Calculations on the reaction [C2H5O]* + Ru(EtCp)2 → EtCp* + [C2H5O]Ru(EtCp) (Ru(EtCp)2 = bis(ethylcyclopentadienyl)ruthenium) at a full inhibitor layer of ethanol (bound by EtOH + OH* → C2H5O* + H2O; 3.4 per nm²), less one molecule per cell, on amorphous MoO3 with 4.1 × 10¹⁴ OH/cm² (model of Mo native oxide) (cell footprint 1.46 nm²) with HSE06-D3(BJ)//r2SCAN+rVV10 (remark: not checked against measurements; one patch of a glass that a learned potential made) yield a net reaction energy with reactants and products at infinite separation of 2.41 eV.
With transition-state theory on rev-vdW-DF2//r2SCAN+rVV10, we obtain for the reaction Ru(tmm)(CO)3 → Ru(tmm)(CO)2* + CO* (Ru(tmm)(CO)3 = tricarbonyl(trimethylenemethane)ruthenium) at a full inhibitor layer of aniline (bound by aniline → C6H6N* + ½ H2; 3.9 per nm²) on clean Cu(100) (1.01 nm² slab cell, gas phase at 10 Pa) (remark: not checked against measurements; a surface atom is drawn up, over an unknown barrier; from a constrained structure, not a true saddle; the product can fall back, so it assumes a further step that takes 1 s; with estimated vibrations) a log10 of the net rate per site in s⁻¹ at 150 °C, ignoring competing reactions of -35.8, a log10 of the net rate per site in s⁻¹ at 250 °C, ignoring competing reactions of -31.4 and a log10 of the net rate per site in s⁻¹ at 350 °C, ignoring competing reactions of -28.4.